Formula & Space group & Case & Method & Remark & Result & experimental value \\
\hline
tetragonal YC2 & I4/mmm & -2% biaxial strain in the (001) plane & HISS & - & density of states within about 0.2 eV of the Fermi energy 0.210 states/eV per atom; mean Fermi velocity ⟨v$_F$⟩ 11.03 10⁵ m/s; total energy per atom referenced to zero strain 9.912 meV/atom; avg. in-plane stress (+ = tension) -6.066 GPa & - \\
Sc$_2$CS & I-42d & - & OFR2 & - & E$_f$ -1.13 eV per atom & - \\
FeCo$_3$Ni$_2$Zn$_2$N$_2$ & Fmmm & - & DFT (PBEsol) & doubtful: the cell and its end members may not have kept one structure & mixing enthalpy with respect to P4/mmm Fe$_2$NiZnN and P4/mmm Co$_2$NiZnN 7.389 meV/atom & - \\
HgO & R3m & on the lattice of CdO & DFT (PBEsol) & - & calculated band gap E$_g$ 0.00 eV & unstrained HgO (montroydite, Pnma): band gap = 1.9 eV \\